According to r2SCAN+rVV10, Mn substituting for Zn in InGaZnO₄ (space group R3m) (1 out of 4) has a total magnetic moment per cell of 5 Bohr magnetons and a largest single-site spin moment (m_max) of 4.185 Bohr magnetons.
At the DFT-LDA level, Bi substituting for Pb in NaPbIrH6 (space group F-43m) (1 in 4) (remark: doubtful) shows a total magnetic moment per cell of 0.320 Bohr magnetons and a largest single-site spin moment (m_max) of 0.086 Bohr magnetons.
At the MS-PBEl level, Lu substituting for Hf in Ba₃Hf₂O₇ (space group I4/mmm) (1 out of 4) (remark: doubtful) shows a total magnetic moment per cell of 0.999 Bohr magnetons.
According to r²SCAN, Sb substituting for S in Ga₂S₂Te (space group I4₁md) (1 out of 12) (remark: doubtful) has a total magnetic moment per cell of 0.333 Bohr magnetons and a largest single-site spin moment (m_max) of 0.068 Bohr magnetons.